DFT results

LAK on r2SCAN geometries run on amorphous InGaZnO4, O atom (bonded to 1 In, 1 Ga and 1 Zn; 2.93 Å from the defect) at interstitial H (charge -1; as H on metal; nearest metals Ga at 1.7 Å, Zn at 1.8 Å, Ga at 2.9 Å, Zn at 2.9 Å and Ga at 3.2 Å) (remark: such values missed their lab check; a learned potential made the glass; usually not the lowest form at this charge) finished: C_Q(¹⁷O) = 5.43 MHz